First-principles data

PBEsol against the same mixture gives CuFe3O6 in R3 (compare: mixture) a PBEsol energy relative to the mixture of competing phases of -37 meV per atom.

r2SCAN+U predicts that Li3Mn2OsO6 in C2/m has a computed bandgap of 0.61 eV.